DFT results

Formula; Case; Method; Remark; Core-level shift (CLS) of Zr 3d from its mean binding energy inside the pristine (defect-free) amorphous ZrO₂ [eV]
a-ZrO₂/a-Al₂O₃ stack; "Zr atom (bonded to 6 O at 2.03 to 2.31 Å; 2.5 Å from the defect's centre; 4.1 Å into the amorphous ZrO2 from the interface) at an O vacancy (charge +1; spin moment 1 μB; 5.6 Å into the amorphous ZrO2 from the interface) in a stack"; r2SCAN ΔSCF on HSE06 geometries; "atoms' shifts narrowly missed their lab check; one small model of the interface; the mean of any spin-split line; includes a wider rearrangement of the stack"; -0.82